Calculated properties

rev-vdW-DF2 run on SiH3Cl on Ni/Si-terminated NiSi(111) with 7.8 preadsorbed Ni atoms/nm², A = 1.16 nm² (remark: an adsorbed state may be short-lived; it may split as it lands) finished: shortest bond from adsorbate Si to surface Ni = 2.18 Å, shortest bond from adsorbate H to surface Ni = 1.57 Å, shortest bond from adsorbate Cl to surface Ni = 2.45 Å, longest Si-H bond length within the adsorbate = 1.78 Å, Si-Cl bond length within the adsorbate = 2.19 Å